DFT results

Na2HgSiS2Se2 (Fmm2, No. 42) by GGA-PBEsol → volume per atom 25.9 A^3/atom
Cd5S2Se2Te (R3m, No. 160) by HSE → volume per atom 28.7 A^3/atom
intermetallic NbVW2 (F-43m, No. 216) by LDA → volume per atom 15.2 A^3/atom
ordered Mg0.5Zn0.5Se (R3m, No. 160), -1.5% (0001) biaxial strain by optPBE-vdW → volume per atom 24.9 A^3/atom
intermetallic HfV2Al4 (I4/mmm, No. 139) by HSE → volume per atom 15.5 A^3/atom
Sn3S4Se2 (Cm, No. 8) by vdW-DF3-opt2 → volume per atom 24.0 A^3/atom
Cu2Ni2AgAuIn4 (Cm, No. 8) by HSE → volume per atom 17.6 A^3/atom
FrInS2 (C2/c) by r2SCAN+D3(BJ) → volume per atom 35.0 A^3/atom
ordered GeAs0.75P0.25 (I4mm, No. 107) by r²SCAN → volume per atom 19.7 A^3/atom
B3AsPSb (Cm) by r²SCAN → volume per atom 14.3 A^3/atom
CaPdGaGe (calcium palladium gallium germanide) (R3m, No. 160) by r²SCAN → volume per atom 20.9 A^3/atom
chalcopyrite zinc tin nitride by MS-B86bl → volume per atom 13.8 A^3/atom